With r2SCAN, we obtain for a Si dangling bond (backed by two Si and one Ge) with P in place of the Si near the interface of SiO2 on Si0.5Ge0.5(001) strained to Si (0.8 Å deep in Si0.5Ge0.5, measured from interface 2) (remark: one site in one model; not checked against measurements) a passivation reaction energy (negative if exothermic) exchanging atoms with black P and Si (Fermi level at mid-gap of Si0.5Ge0.5) of -1.25 eV.